Computed values

HN(CH₃)₂* on Al/Ni-terminated NiAl(110) / detailed balance with unit sticking on r2SCAN+rVV10//rev-vdW-DF2 (remark: the same calculation in rev-vdW-DF2 missed its lab check on binding energies) / log₁₀ of the desorption rate coefficient in s⁻¹ at 200 °C 5.0 / log₁₀ of the desorption rate coefficient in s⁻¹ at 300 °C 7.0 / log₁₀ of the desorption rate coefficient in s⁻¹ at 400 °C 8.4
SiHBr₃* on TiSi₂(131) (C54 phase, Si/Ti termination, cell with a < b < c) / detailed balance with unit sticking on r2SCAN+rVV10//rev-vdW-DF2 (remark: the same calculation in rev-vdW-DF2 missed its lab check on binding energies; some starts fell apart, so it may be short-lived) / log₁₀ of the desorption rate coefficient in s⁻¹ at 200 °C 4.1 / log₁₀ of the desorption rate coefficient in s⁻¹ at 300 °C 6.2 / log₁₀ of the desorption rate coefficient in s⁻¹ at 400 °C 7.6
HCl/MoSi₂(110) (tetragonal phase, Mo/Si-terminated) / detailed balance with unit sticking on optB88-vdW//rev-vdW-DF2 (remark: the same calculation in rev-vdW-DF2 missed its lab check on binding energies; some starts fell apart, so it may be short-lived) / log₁₀ of the desorption rate coefficient in s⁻¹ at 200 °C 9.5 / log₁₀ of the desorption rate coefficient in s⁻¹ at 300 °C 10.3 / log₁₀ of the desorption rate coefficient in s⁻¹ at 400 °C 10.9
SiH3CH3 adsorbed on Si-terminated CoSi2(111) / detailed balance with unit sticking on optB88-vdW//rev-vdW-DF2 (remark: the same calculation in rev-vdW-DF2 missed its lab check on binding energies) / log₁₀ of the desorption rate coefficient in s⁻¹ at 200 °C 11.5 / log₁₀ of the desorption rate coefficient in s⁻¹ at 300 °C 11.9 / log₁₀ of the desorption rate coefficient in s⁻¹ at 400 °C 12.2
CO* on Al/Co-terminated CoAl(110) / detailed balance with unit sticking on optB88-vdW//rev-vdW-DF2 (remark: the same calculation in rev-vdW-DF2 missed its lab check on binding energies) / log₁₀ of the desorption rate coefficient in s⁻¹ at 200 °C -7.1 / log₁₀ of the desorption rate coefficient in s⁻¹ at 300 °C -3.2 / log₁₀ of the desorption rate coefficient in s⁻¹ at 400 °C -0.4
SiCl3I adsorbed on Si-terminated TaSi2(10-12) / detailed balance with unit sticking on r2SCAN+rVV10//rev-vdW-DF2 (remark: the same calculation in rev-vdW-DF2 missed its lab check on binding energies) / log₁₀ of the desorption rate coefficient in s⁻¹ at 200 °C 12.1 / log₁₀ of the desorption rate coefficient in s⁻¹ at 300 °C 12.8 / log₁₀ of the desorption rate coefficient in s⁻¹ at 400 °C 13.3
monatomic chlorine adsorbed on the (110) facet of gamma-phase TiAl terminated by aluminum atoms / detailed balance with unit sticking on rev-vdW-DF2 (remark: this method missed its lab check on binding energies) / log₁₀ of the desorption rate coefficient in s⁻¹ at 200 °C -24.0 / log₁₀ of the desorption rate coefficient in s⁻¹ at 300 °C -17.4 / log₁₀ of the desorption rate coefficient in s⁻¹ at 400 °C -12.7
Ni(iPr-dad)2 adsorbed on Ni/Si-terminated NiSi(111), iPr-dad: 1,4-diisopropyl-1,4-diazabutadiene / detailed balance with unit sticking on r2SCAN+rVV10//rev-vdW-DF2 (remark: the same calculation in rev-vdW-DF2 missed its lab check on binding energies) / log₁₀ of the desorption rate coefficient in s⁻¹ at 200 °C -1.1 / log₁₀ of the desorption rate coefficient in s⁻¹ at 300 °C 2.6 / log₁₀ of the desorption rate coefficient in s⁻¹ at 400 °C 5.2
IrI₃ adsorbed on the Ir (111) facet / detailed balance with unit sticking on rev-vdW-DF2 (remark: this method missed its lab check on binding energies) / log₁₀ of the desorption rate coefficient in s⁻¹ at 200 °C -46.0 / log₁₀ of the desorption rate coefficient in s⁻¹ at 300 °C -34.7 / log₁₀ of the desorption rate coefficient in s⁻¹ at 400 °C -26.8
HCl adsorbed on Ni(111) / detailed balance with unit sticking on r2SCAN+rVV10//rev-vdW-DF2 (remark: the same calculation in rev-vdW-DF2 missed its lab check on binding energies) / log₁₀ of the desorption rate coefficient in s⁻¹ at 200 °C 10.4 / log₁₀ of the desorption rate coefficient in s⁻¹ at 300 °C 10.8 / log₁₀ of the desorption rate coefficient in s⁻¹ at 400 °C 11.1
Ti(N(CH3)2)3Cp adsorbed on Al-terminated Al3Ti(110) / detailed balance with unit sticking on rev-vdW-DF2 (remark: this method missed its lab check on binding energies) / log₁₀ of the desorption rate coefficient in s⁻¹ at 200 °C 9.5 / log₁₀ of the desorption rate coefficient in s⁻¹ at 300 °C 11.3 / log₁₀ of the desorption rate coefficient in s⁻¹ at 400 °C 12.6
atomic F adsorbed on Si-terminated NiSi2(111) / detailed balance with unit sticking on RPBE//rev-vdW-DF2 (remark: the same calculation in rev-vdW-DF2 missed its lab check on binding energies) / log₁₀ of the desorption rate coefficient in s⁻¹ at 200 °C -38.3 / log₁₀ of the desorption rate coefficient in s⁻¹ at 300 °C -29.1 / log₁₀ of the desorption rate coefficient in s⁻¹ at 400 °C -22.6
Ru(dmbd)(CO)3 adsorbed on Al-terminated RuAl(100), dmbd: 2,3-dimethylbutadiene / detailed balance with unit sticking on optB88-vdW//rev-vdW-DF2 (remark: the same calculation in rev-vdW-DF2 missed its lab check on binding energies) / log₁₀ of the desorption rate coefficient in s⁻¹ at 200 °C 4.7 / log₁₀ of the desorption rate coefficient in s⁻¹ at 300 °C 7.3 / log₁₀ of the desorption rate coefficient in s⁻¹ at 400 °C 9.1
Ru(dmbd)(CO)3 adsorbed on Ru/Si-terminated CsCl-type RuSi(110), dmbd: 2,3-dimethylbutadiene / detailed balance with unit sticking on r2SCAN+rVV10//rev-vdW-DF2 (remark: the same calculation in rev-vdW-DF2 missed its lab check on binding energies) / log₁₀ of the desorption rate coefficient in s⁻¹ at 200 °C 7.4 / log₁₀ of the desorption rate coefficient in s⁻¹ at 300 °C 9.1 / log₁₀ of the desorption rate coefficient in s⁻¹ at 400 °C 10.3
RhCl₃* on Al/Rh-terminated RhAl(110) / detailed balance with unit sticking on optB88-vdW//rev-vdW-DF2 (remark: the same calculation in rev-vdW-DF2 missed its lab check on binding energies; some starts fell apart, so it may be short-lived) / log₁₀ of the desorption rate coefficient in s⁻¹ at 200 °C -30.3 / log₁₀ of the desorption rate coefficient in s⁻¹ at 300 °C -21.9 / log₁₀ of the desorption rate coefficient in s⁻¹ at 400 °C -16.1
PF₃ on the Si-terminated IrSi(011) surface (axes b < a < c) / detailed balance with unit sticking on RPBE//rev-vdW-DF2 (remark: the same calculation in rev-vdW-DF2 missed its lab check on binding energies) / log₁₀ of the desorption rate coefficient in s⁻¹ at 200 °C 10.1 / log₁₀ of the desorption rate coefficient in s⁻¹ at 300 °C 11.2 / log₁₀ of the desorption rate coefficient in s⁻¹ at 400 °C 11.9
CH₂CHC(O)CHCHCCH adsorbed on the Mo (110) facet / detailed balance with unit sticking on optB88-vdW//rev-vdW-DF2 (remark: the same calculation in rev-vdW-DF2 missed its lab check on binding energies) / log₁₀ of the desorption rate coefficient in s⁻¹ at 200 °C -52.8 / log₁₀ of the desorption rate coefficient in s⁻¹ at 300 °C -39.8 / log₁₀ of the desorption rate coefficient in s⁻¹ at 400 °C -30.7
TiBr₄* on N/Ti-terminated TiN(100) / detailed balance with unit sticking on optB88-vdW//rev-vdW-DF2 (remark: the same calculation in rev-vdW-DF2 missed its lab check on binding energies) / log₁₀ of the desorption rate coefficient in s⁻¹ at 200 °C -23.1 / log₁₀ of the desorption rate coefficient in s⁻¹ at 300 °C -16.0 / log₁₀ of the desorption rate coefficient in s⁻¹ at 400 °C -11.0
SiH₃CH₃ adsorbed on the (110) facet of Mo₃Si with Si as the terminating layer / detailed balance with unit sticking on optB88-vdW//rev-vdW-DF2 (remark: the same calculation in rev-vdW-DF2 missed its lab check on binding energies) / log₁₀ of the desorption rate coefficient in s⁻¹ at 200 °C 3.4 / log₁₀ of the desorption rate coefficient in s⁻¹ at 300 °C 5.7 / log₁₀ of the desorption rate coefficient in s⁻¹ at 400 °C 7.3
atomic Cl adsorbed on Si-terminated PtSi(011) (axes b < a < c) / detailed balance with unit sticking on RPBE//rev-vdW-DF2 (remark: the same calculation in rev-vdW-DF2 missed its lab check on binding energies) / log₁₀ of the desorption rate coefficient in s⁻¹ at 200 °C -22.5 / log₁₀ of the desorption rate coefficient in s⁻¹ at 300 °C -16.1 / log₁₀ of the desorption rate coefficient in s⁻¹ at 400 °C -11.6
SiClI₃(ads) on Si-terminated WSi₂(112), tetragonal phase / detailed balance with unit sticking on rev-vdW-DF2 (remark: this method missed its lab check on binding energies; an adsorbate has partly split) / log₁₀ of the desorption rate coefficient in s⁻¹ at 200 °C 4.5 / log₁₀ of the desorption rate coefficient in s⁻¹ at 300 °C 6.6 / log₁₀ of the desorption rate coefficient in s⁻¹ at 400 °C 8.0
CH₃CHCHC(CH₃)O* on Al/Ir-terminated IrAl(110) / detailed balance with unit sticking on optB88-vdW//rev-vdW-DF2 (remark: the same calculation in rev-vdW-DF2 missed its lab check on binding energies) / log₁₀ of the desorption rate coefficient in s⁻¹ at 200 °C 0.3 / log₁₀ of the desorption rate coefficient in s⁻¹ at 300 °C 3.6 / log₁₀ of the desorption rate coefficient in s⁻¹ at 400 °C 5.9
Ru(EtCp)(dmpd) adsorbed on Ru(10-11), dmpd: 2,4-dimethylpentadienyl / detailed balance with unit sticking on r2SCAN+rVV10//rev-vdW-DF2 (remark: the same calculation in rev-vdW-DF2 missed its lab check on binding energies) / log₁₀ of the desorption rate coefficient in s⁻¹ at 200 °C -6.9 / log₁₀ of the desorption rate coefficient in s⁻¹ at 300 °C -2.5 / log₁₀ of the desorption rate coefficient in s⁻¹ at 400 °C 0.5
CF₂O adsorbed on the Cu (111) facet / detailed balance with unit sticking on r2SCAN+rVV10//rev-vdW-DF2 (remark: the same calculation in rev-vdW-DF2 missed its lab check on binding energies) / log₁₀ of the desorption rate coefficient in s⁻¹ at 200 °C 12.7 / log₁₀ of the desorption rate coefficient in s⁻¹ at 300 °C 12.9 / log₁₀ of the desorption rate coefficient in s⁻¹ at 400 °C 13.1
AlH2Cp adsorbed on Al-terminated θ-CuAl2(001) / detailed balance with unit sticking on optB88-vdW//rev-vdW-DF2 (remark: the same calculation in rev-vdW-DF2 missed its lab check on binding energies) / log₁₀ of the desorption rate coefficient in s⁻¹ at 200 °C -0.6 / log₁₀ of the desorption rate coefficient in s⁻¹ at 300 °C 2.5 / log₁₀ of the desorption rate coefficient in s⁻¹ at 400 °C 4.6
HI adsorbed on the Rh (111) facet / detailed balance with unit sticking on optB88-vdW//rev-vdW-DF2 (remark: the same calculation in rev-vdW-DF2 missed its lab check on binding energies; some starts fell apart, so it may be short-lived) / log₁₀ of the desorption rate coefficient in s⁻¹ at 200 °C 6.7 / log₁₀ of the desorption rate coefficient in s⁻¹ at 300 °C 8.0 / log₁₀ of the desorption rate coefficient in s⁻¹ at 400 °C 8.9
CO adsorbed on the (101̄2) facet of NbSi₂ with Si as the terminating layer / detailed balance with unit sticking on optB88-vdW//rev-vdW-DF2 (remark: the same calculation in rev-vdW-DF2 missed its lab check on binding energies) / log₁₀ of the desorption rate coefficient in s⁻¹ at 200 °C 1.7 / log₁₀ of the desorption rate coefficient in s⁻¹ at 300 °C 4.1 / log₁₀ of the desorption rate coefficient in s⁻¹ at 400 °C 5.8
CO adsorbed on the (110) facet of Mo₅Si₃ with Si as the terminating layer / detailed balance with unit sticking on rev-vdW-DF2 (remark: this method missed its lab check on binding energies) / log₁₀ of the desorption rate coefficient in s⁻¹ at 200 °C -1.0 / log₁₀ of the desorption rate coefficient in s⁻¹ at 300 °C 1.9 / log₁₀ of the desorption rate coefficient in s⁻¹ at 400 °C 3.9
C₂H₆* on Al/Sc-terminated Al₃Sc(111) / detailed balance with unit sticking on optB88-vdW//rev-vdW-DF2 (remark: the same calculation in rev-vdW-DF2 missed its lab check on binding energies) / log₁₀ of the desorption rate coefficient in s⁻¹ at 200 °C 11.2 / log₁₀ of the desorption rate coefficient in s⁻¹ at 300 °C 11.7 / log₁₀ of the desorption rate coefficient in s⁻¹ at 400 °C 12.0
CH₃NH₂ adsorbed on RhSi(011) (MnP type, b < a < c setting) with Si termination / detailed balance with unit sticking on r2SCAN+rVV10//rev-vdW-DF2 (remark: the same calculation in rev-vdW-DF2 missed its lab check on binding energies) / log₁₀ of the desorption rate coefficient in s⁻¹ at 200 °C 0.4 / log₁₀ of the desorption rate coefficient in s⁻¹ at 300 °C 3.2 / log₁₀ of the desorption rate coefficient in s⁻¹ at 400 °C 5.1
PH₃* on Co/Si-terminated CoSi(100) / detailed balance with unit sticking on RPBE//rev-vdW-DF2 (remark: the same calculation in rev-vdW-DF2 missed its lab check on binding energies) / log₁₀ of the desorption rate coefficient in s⁻¹ at 200 °C 4.8 / log₁₀ of the desorption rate coefficient in s⁻¹ at 300 °C 6.7 / log₁₀ of the desorption rate coefficient in s⁻¹ at 400 °C 8.0
SiH4 adsorbed on Co(0001) / detailed balance with unit sticking on r2SCAN+rVV10//rev-vdW-DF2 (remark: the same calculation in rev-vdW-DF2 missed its lab check on binding energies; some starts fell apart, so it may be short-lived) / log₁₀ of the desorption rate coefficient in s⁻¹ at 200 °C -7.0 / log₁₀ of the desorption rate coefficient in s⁻¹ at 300 °C -3.2 / log₁₀ of the desorption rate coefficient in s⁻¹ at 400 °C -0.6